Computed values

Compound & Symmetry & Case & Functional & Remark & Result \\
\hline
free pair of neutral gallium and niobium atoms & - & lowest state found, V(r)/(Z_1Z_2e²/4πε_0r) & scalar-relativistic r2SCAN & not checked against measurements & screening function (2.2 Å apart) -0.000171; screening function (2.4 Å apart) -0.000269 \\
zinc-blende GaAs & F-43m & N on As's site next to a vacancy of Ga, charge -2, spin 1/2, about C1 symmetry, nucleus: As with 3 Ga at 2.43 to 2.47 Å, 3.52 Å from the atom with the most spin & PBEsol on HSE06 geometries & the isotropic part lacks core polarization; in a test radical the isotropic part was over 25% off the all-electron value & isotropic ⁷⁵As hyperfine coupling a 275 MHz; axial ⁷⁵As hyperfine coupling b (A∥ = a + 2b) 55.8 MHz \\
dissociation of adsorbed HCHO into adsorbed CH2 and O on F-precovered Ir(111) (13.6 F atoms per nm²) & - & slab cell with a surface area of 1.03 nm² & r2SCAN+rVV10//rev-vdW-DF2 & the same calculation in rev-vdW-DF2 missed its lab check on clean surfaces' barriers; the barrier may be too high, as the path starts above the reactants' lowest state; any barrier to entering the layer is left out & energy of the transition state relative to the gas-phase reactant -0.38 eV \\
α-quartz SiO2 & P3221 & Be on Si's site, charge -1, spin 1/2, about C1 symmetry, nucleus: Si with 4 O at 1.61 to 1.62 Å, 1.61 Å from the atom with the most spin & PBEsol on HSE06 geometries & - & net spin on the atom (in its Voronoi cell) 0.005 electrons \\
amorphous InGaZnO4 generated with a cooling rate of 3 K/ps & - & Zn atom (bonded to 4 O at 1.92 to 2.09 Å), melt-quench model no. 4, without defects & r2SCAN with semicore states & such values missed their lab check; a learned potential made the glass & quadrupole coupling C_Q of ⁶⁷Zn -26.0 MHz \\
an isolated pair of neutral Au and Hg atoms & - & lowest electronic state found, relative to the separate atoms & scalar-relativistic CCSD(T) & not checked against measurements & interaction energy (2.6 Å apart) -0.491 eV \\
chlorinated monoclinic HfO2(-111), with 9.2 Cl per nm² & - & reaction Hf* + 4 Cl* + THF(g) → Hf vacancy + HfCl4(THF)(g) at a top Hf atom (originally bonded to 4 O and 3 Cl), 1.31 nm² cell & rev-vdW-DF2//r2SCAN+rVV10 & not checked against measurements; includes the strain of a crowded layer; may include a rearrangement of the surface & overall reaction energy per atom removed -0.06 eV \\
wurtzite AlN & P63mc & H on N's site & r²SCAN & may be far off, from a poor partition & Bader charge of the H atom (defect charge +2) -0.88 e; Bader charge of the H atom (defect charge 0) -0.99 e; Bader charge of the H atom (defect charge -1) -1.03 e \\